| Compound | System | Method | Remark | Energy of the oxygen vacancy filling reaction with half a molecule of F2 (defect charge 0 unfilled and +1 filled, Fermi level at the conduction band minimum, negative if favoured) [eV] | Energy of the oxygen vacancy filling reaction with half a molecule of F2 (defect charge +2 unfilled and +1 filled, Fermi level at the conduction band minimum, negative if favoured) [eV] |
|---|---|---|---|---|---|
| F on O's site in amorphous InGaZnO4 (cooled at 3 K/ps) | at an O site originally bonded to Zn at 1.97 Å, In at 2.10 Å, In at 2.27 Å, In at 2.45 Å | HSE06 (relaxed in HSE06) | a learned potential made the glass; not checked against measurements; one site in one model | -4.60 | -4.62 |